{"formula": "CuZn2AlS4", "sg": "I-42m", "xc": "DFT (r2SCAN)", "formation energy from the elements [eV per atom]": -0.98}